DFT results

Calculations on trigonal ordered Ga₀.₅Al₀.₅As (P3m1) (+0.5% equibiaxial strain in (0001)) with r2SCAN yield a cell length a of 4.020 Å, a c lattice constant of 6.576 Å, a ρ of 4.449 g cm⁻³, an average nearest-neighbor distance ⟨dNN⟩ of 2.461 Å, a shortest Al–neighbor distance in the first coordination shell of 2.458 Å and a longest center-to-vertex distance in the Al coordination polyhedron of 2.470 Å.

With PBEsol+DMFT, we obtain for cubic CrGe₄ (Im3̄m) a largest paramagnetic-state d-shell local moment at long times of 1.446 Bohr magnetons and an instantaneous d-shell moment (maximum over sites) of 2.334 Bohr magnetons.

With AM05, we obtain for AgTlGeF6 (P312) a calculated minimum vertical band gap of 2.999 eV.

Calculations on rhombohedral F₆PbW (R3̄) with SevenNet-0 (machine-learned potential) yield a GH of 7.18 GPa, a Hill Young's modulus EH of 17.46 GPa, a C11 of 16.45 GPa, a C12 of 0.49 GPa, a C13 of 12.52 GPa and a C33 of 32.97 GPa.